First-principles data

Task: estimate the PBEsol result for LuTlPo2 [R-3m, rhombohedral].
Answer: c33 56.26 GPa, c44 29.90 GPa, Voigt-Reuss-Hill Poisson ratio ν_VRH 0.256, polycrystalline longitudinal sound velocity 2.522 km s⁻¹, speed of sound (shear waves, polycrystal) 1.444 km s⁻¹ and ΘD (elastic) 147.2 K

Q: What does PBEsol give for a P atom occupying a S lattice site in Pd2InS3 (palladium indium sulfide) [P-3m1, trigonal] (substituted fraction x = 1/18)?
A: The substitution energy E_sub is 0.28 eV.

Task: estimate the HSE06 result for Ta2Mo4BC3 [Amm2, orthorhombic].
Answer: density of electronic states g(E) within roughly 0.4 eV on either side of the Fermi level 0.425 states/eV per atom

Task: estimate the r²SCAN result for a N atom occupying an O lattice site (site 1 of 2) in Nb4O5 (niobium oxide) [P4_2/nmc, tetragonal] (with 10% nitrogen).
Answer: lattice constant a 6.651 Å, cell length c 4.808 Å, average nearest-neighbor distance at the 4-coordinate dopant site 2.121 Å and atomic volume change ΔΩ/Ω0 -0.343 %